Calculated properties

bare MgO(100), surface Mg atom (bonded to 5 O, and to N of the adsorbate; 0.1 Å above the adsorbate-free surface's top heavy atom; one of 3 alike) beside intact adsorbed Hf(NEtMe)4, coverage 0.71 per nm² by HSE06 ΔSCF on r2SCAN+rVV10 geometries (remark: its lab check passed, but had no case like this) => Mg 2p3/2 relative binding energy (substrate line set to zero) 0.51 eV